Computed values

ordered Y3Sc0.5Ga0.5N4 [P2/m, #10], +3% (001) biaxial strain, out-of-plane dimension fixed by r²SCAN => ⟨dNN⟩ 2.401 Å, distance from scandium to the closest atom in its first coordination shell 2.342 Å, longest Sc bond length in the first coordination shell 2.417 Å
LaCN2Cl [P2_1/m, #11], -3.6% (001) biaxial strain, out-of-plane dimension fixed by PBEsol => ⟨dNN⟩ 1.810 Å, distance from chlorine to the closest atom in its first coordination shell 2.942 Å, longest Cl bond length in the first coordination shell 3.440 Å
Ti2CrIr2NiAl2 [P-4m2, #115], in the Ti2CrIr2NiGa2 lattice by PBEsol => ⟨dNN⟩ 2.581 Å, mean Al-site bond distance (CN = 8) 2.595 Å
ScTaCo [P4/nbm, #125], in the TaNbCo lattice by r²SCAN => ⟨dNN⟩ 2.532 Å, mean Sc-site bond distance (CN = 15) 3.006 Å
Ti3Zr3VBi2 [P-62m], on the lattice of Hf3Zr3VBi2 by r²SCAN => ⟨dNN⟩ 2.825 Å, mean Ti-site bond distance (CN = 2) 2.588 Å
H4MnNBr3 [P63], on the lattice of H4FeNBr3 by r²SCAN => ⟨dNN⟩ 1.675 Å, mean Mn-site bond distance (CN = 6) 2.670 Å
Ti6O [P-31m], -3.6% biaxial strain in the (11-20) plane, other dimensions held by r²SCAN => ⟨dNN⟩ 2.044 Å, distance from oxygen to the closest atom in its first coordination shell 2.031 Å, longest O bond length in the first coordination shell 2.076 Å
CaPdS2O [Cmcm, #63], in the SrPdS2O lattice by r²SCAN => ⟨dNN⟩ 2.249 Å, mean Ca-site bond distance (CN = 2) 2.617 Å